double perovskite Ba2ScNbO6 | HSE06 hybrid DFT | theoretical widest DOS gap near the Fermi level EF: 4.260 eV | theoretical HOMO-LUMO gap: 4.260 eV
OsRuAl4 in C2/m, (100)-oriented surface, thickness t = 8.4 Å | MS2 | workfunction: 3.08 eV